Simulation summary

compound & symmetry & functional & B_0 [GPa] \\
\hline
orthorhombic Bi₂Mg₄O₉ & Pbcn & r²SCAN & 129 \\
hexagonal VS & P6₃/mmc & r2SCAN+rVV10 & 100 \\
half-Heusler LiZnAs & F4̄3m & r2SCAN+rVV10 & 63 \\
rhombohedral La₂Ga₂Te & R3̄m & r2SCAN+rVV10 & 64 \\
monoclinic GdY₁₇FeGa₅O₃₆ & Cm & r²SCAN & 149 \\
Co2FeAl & Fm-3m & r²SCAN & 204 \\
CsCl-type LiHg & - & r²SCAN & 36 \\
tetragonal Ti₁₀Nb₂Mo₄N₁₅ & I4/mmm & r²SCAN & 312 \\
Sc3Bi2I2 & R-3m & r2SCAN+D4 & 29 \\
cubic GaAlW₃O₁₂ & P2₁3 & r²SCAN & 70 \\
tetragonal La₂Co & I4/mcm & r²SCAN & 39 \\
Rb3VSe4 & Pnma & r2SCAN+rVV10 & 19 \\
trigonal AcC₉ & P3̄m1 & r2SCAN+D4 & 152 \\
triclinic Ti₂₉N₃₀ & P1̄ & r²SCAN & 289 \\
triclinic Rb₄Ni₁₁O₂₄ & P1̄ & r2SCAN+U & 67 \\
MnCoPtSn & Pmmn & r²SCAN & 163 \\